First-principles data

Task: estimate the r²SCAN ΔSCF on r²SCAN+rVV10 geometries result for a C atom (in C5H2F6O2; bonded to 2 C and O) of reacted hexafluoroacetylacetone (enol) (turned into C6H5F6O2 (with CH3 from the slab, on Si)) on amorphous SiO2 surface at a coverage of 4.1 Si-CH3 groups per nm² (coverage 0.69 per nm²) (remark: not checked against measurements; one small patch, and a learned potential made the glass; other products may be lower).
Answer: relative C 1s binding energy (zero at C bonded to O and 2 C in Hhfac vapour, 1.31, 1.36 and 1.52 Å from the neighbouring heavy atoms) -2.29 eV, initial-state part of the C 1s shift (relative to C bonded to O and 2 C in gaseous Hhfac, 1.31, 1.36 and 1.52 Å from its heavy neighbours) -1.54 eV and final-state (screening) part of the C 1s shift (relative to C bonded to O and 2 C in gaseous Hhfac, 1.31, 1.36 and 1.52 Å from its heavy neighbours) -0.75 eV

Q: What does RPBE ΔSCF on r²SCAN+rVV10 geometries give for a C atom (in C4F5; bonded to F and 2 C, and to Ru of the surface; one of 2 alike) of reacted hexafluorobutadiene (split into F (on Ru) and C4F5 (on O and Ru)) on Ru(0001), with a quarter layer of O in hcp hollows (2×2) (coverage 0.99 per nm²) (remark: not checked against measurements; other products may be lower)?
A: The core-level C 1s binding-energy shift (relative to C bonded to 2 C and F in gaseous C4F6, after adding the adsorbate-free surface's work function) is -3.45 eV.

Q: What does RPBE ΔSCF on r²SCAN+rVV10 geometries give for a C atom (bonded to 3 H and N; 5.1 Å above the adsorbate-free surface's top heavy atom; one of 4 alike) of intact adsorbed Sn(NMe2)4 on clean Mo(110) surface (coverage 0.89 per nm²) (remark: not checked against measurements; at best metastable, as a reacted form is lower; the hole is probably overscreened in this small cell; a charge-transfer final state, so the main line may lie higher)?
A: The C 1s BE shift vs. C bonded to 3 H and N in Sn(NMe2)4(g) (WF of adsorbate-free surface added) is -0.82 eV.

Task: estimate the HSE06 ΔSCF on r²SCAN+rVV10 geometries result for a C atom (bonded to 3 H and C) of intact adsorbed BuSH on a-HfO2 (6.7 OH/nm²) (coverage 0.84 per nm²) (remark: not checked against measurements; one small patch, and a learned potential made the glass).
Answer: core-level C 1s binding-energy shift (relative to C bonded to 3 H and C in gaseous BuSH) -0.97 eV